Calculated properties

Within rev-vdW-DF2, the reaction SiH3Cl* → SiH3* + Cl* on Si-terminated NbSi2(10-12) precovered with 5.2 I per nm² (1.53 nm² cell) (remark: this method missed its lab check on clean surfaces' barriers; the layer rearranges into a higher form than its reference, and a lower one may exist; an adsorbed state may be short-lived; the saddle has no imaginary mode on a rigid slab; the surface itself rearranges) is found to have a reverse activation barrier from the separately adsorbed products of 1.04 eV.
the formation of 2 H* from surface-bound H2 on the (211) facet of Ir with an adlayer of 2.2 acetylacetonate ligands per nm² (1.82 nm² cell, acac: acetylacetonate) was studied in rev-vdW-DF2 (remark: this method missed its lab check on clean surfaces' barriers; the saddle is mainly another motion than the bond's breaking), where its reverse activation barrier from the separately adsorbed products equals 1.03 eV and its energy of the transition state relative to the gas-phase reactant equals 0.09 eV.
Within r²SCAN+rVV10//rev-vdW-DF2, Si2H6* dissociation to 2 SiH3* on Ru(10-15) pre-covered with 5.9 Si atoms/nm² (1.35 nm² cell) (remark: the same calculation in rev-vdW-DF2 missed its lab check on clean surfaces' barriers) is found to have a reverse activation barrier from the separately adsorbed products of 2.09 eV and an energy of the transition state relative to the gas-phase reactant of -3.59 eV.
the elementary step HCOOH* → HCOO* + H* on F-covered Mo(321) with 10.8 preadsorbed F atoms per nm² (1.11 nm² cell) was studied in RPBE//rev-vdW-DF2, where its reverse activation barrier from the separately adsorbed products equals 1.13 eV and its energy of the transition state less that on the clean surface, both relative to the gas equals 1.09 eV.